[r²SCAN] V8Ta3Ti [P3m1, #156], neutral vanadium-on-tantalum antisite defect (next to 3 Ta, 1 Ti and 12 V), 36-atom host supercell: mean outward NN displacement Δr around the defect = -0.022 Å, largest displacement magnitude among host-lattice atoms = 0.032 Å
[r²SCAN] Ni6TaHf [P-6m2, #187], neutral vacant nickel site (Va_Ni) (site 1 of 2), 24-atom host supercell: mean outward NN displacement Δr around the defect = -0.010 Å, largest displacement magnitude among host-lattice atoms = 0.130 Å
[r²SCAN] GeSi5 [P2], neutral Si vacancy (site 5 of 5), 48-atom cell: mean outward NN displacement Δr around the defect = -0.255 Å, largest displacement magnitude among host-lattice atoms = 0.383 Å
[r²SCAN] AuSrSbSe3 [P21/m, #11], neutral vacant gold site (Va_Au), 24-atom host supercell: mean outward NN displacement Δr around the defect = -0.337 Å, largest displacement magnitude among host-lattice atoms = 0.578 Å
[GGA-PBEsol] MgMnHfSe4 [Imma], neutral Mn vacancy, 28-atom cell: mean outward NN displacement Δr around the defect = 0.102 Å, largest displacement magnitude among host-lattice atoms = 0.325 Å
[r²SCAN] Al3Pd2Sc3Si [P31m, #157], neutral palladium-on-scandium antisite defect (Pd_Sc), 54-atom host supercell: mean outward NN displacement Δr around the defect = -0.049 Å, largest displacement magnitude among host-lattice atoms = 0.209 Å
[HSE] Zn6S2Se3Te [P-4m2], neutral S vacancy, 24-atom cell: mean outward NN displacement Δr around the defect = 0.017 Å, largest displacement magnitude among host-lattice atoms = 0.690 Å
[r²SCAN] W2Sn2S7Se [Cm], neutral S vacancy (site 2 of 5), 36-atom cell: mean outward NN displacement Δr around the defect = 0.234 Å, largest displacement magnitude among host-lattice atoms = 0.367 Å